Simulation summary

CsRbLi4AsP in Pmm2 was studied in GGA-PBEsol, where its shear modulus (Hill average) equals 12.34 GPa, its Young's modulus (Hill average) equals 30.96 GPa, its highest zone-centre vibration of the computed cell equals 455.0 cm⁻¹, its energy of mixing from CsRbLi4As2 and CsRbLi4P2 in the Pmm2 structure equals 1.889 meV/atom, its Poisson's ratio (Hill average) equals 0.254 and its longitudinal speed of sound in a polycrystal equals 3.558 km/s. B1 In1 N2 in P-4m2, no. 115 (+0.75% biaxial strain in the (110) plane) was studied in r2SCAN+rVV10, where its volume equals 10 Å³/atom.